With RPBE//r2SCAN+rVV10, we obtain for the etch step (*Si)SiF3 + H2O(g) → *SiH + SiF3(OH)(g) (H2O breaking the last Si-Si back bond; once the site has reacted with 2 HF) on Si(111) with every top Si atom bearing a single H (1.15 nm² surface cell) (remark: r2SCAN+rVV10 missed its lab check on barriers; a lower path may exist) an activation barrier (from the adsorbed state) of 1.78 eV, a transition-state energy (relative to the separated reactants) of 1.80 eV and a reverse barrier (from the adsorbed products) of 3.21 eV.